{"formula": "aqueous [TeF2(OH)3]⁻", "case": "square pyramidal, singlet", "xc": "B3LYP-D4/C-PCM with 12 explicit outer waters", "mean Te–F bond distance [Å]": 2.245, "mean bond length ⟨Te–OH⟩ [Å]": 1.997, "count of donated hydrogen bonds to outer-sphere water": 3, "number of HOH···solute hydrogen bonds from the outer waters": 7}